Simulation summary

formula; symmetry; functional; remark; ΔE_mix vs. Cmcm BaSrHf2O6 and Cmcm BaSrZr2O6 [meV/atom]
Ba2Sr2Hf3ZrO12; No. 2; HSE06; doubtful: it includes the strain energy of another functional's geometry; 0.256